First-principles data

With r²SCAN with HSE06 band edges, we obtain for a Ge_i center in orthorhombic ordered Sn0.5Ge0.5O2 (space group Cmmm) (growth conditions most conducive to defect formation) (remark: further charges may be stable) an energy of defect formation with the Fermi level at the gap centre of 0.48 eV.